crystal & space group & system & theory & remark & result \\
\hline
a-InGaZnO (In:Ga:Zn = 2:3:1) & - & O atom (bonded to 1 In and 2 Ga; 3.29 Å from the defect) at an O vacancy (charge +2; the missing O was bonded to 2 In and 2 Ga; nearest metals Ga at 2.4 Å, In at 2.5 Å, Ga at 2.6 Å, In at 2.9 Å and In at 3.6 Å) & r2SCAN meta-GGA & not checked against measurements; a learned potential made the glass; without the cell's charged background, about 0.2 eV higher per unit of positive charge; with the core hole its sign may differ & initial-state O 1s core-level shift (CLS) from the mean O binding energy in the defect-free film 0.52 eV; O 1s binding energy shift in the initial-state approximation, relative to the same atom without the defect 0.63 eV \\
monoclinic Al$_7$BN$_8$ & Cm & Co at the B position, atomically ordered alloy & HSE06 hybrid DFT & less sure for a partly filled d or f shell; a charge may not be stable; the carriers may be the host's own; the host's gap may be too narrow; this method missed its lab check & (-/2-) defect level above the top of the valence band 4.88 eV; (-/2-) defect level below the bottom of the conduction band 0.16 eV \\
hexagonal silicon carbide & P6$_3$mc & Si-site Mo at the Si-core 90° partial (Shockley type, basal plane), 4H polytype, Burgers vector 1/3⟨1-100⟩, line along ⟨11-20⟩, glide plane (0001), core structure: glide set, with the single-period reconstruction, one defect per 12.3 Å of line & HSE06 on r2SCAN geometries & the same calculation in r2SCAN missed its lab check in Si & segregation energy to the dislocation for charge state 0, sign chosen so that positive means attraction 1.06 eV; segregation energy to the dislocation for charge state +1, sign chosen so that positive means attraction 1.24 eV \\
O vacancy close to the o-HfO$_2$(100)/a-SiO$_2$ heterointerface & - & 0.6 Å into the amorphous SiO2 from interface 1, total charge +1, reaction: H in the O vacancy → the vacancy + H on a nearby anion & r2SCAN + harmonic transition-state theory & one path at one site in one model; only H's modes are counted, with one too many at the saddle; no tunnelling; not checked against measurements & forward kinetic isotope effect, k$_H$/k$_D$, at 125 °C 0.9; forward kinetic isotope effect, k$_H$/k$_D$, at 400 °C 1.0; reverse H/D kinetic isotope effect at 125 °C 1.7; reverse H/D kinetic isotope effect at 400 °C 1.4 \\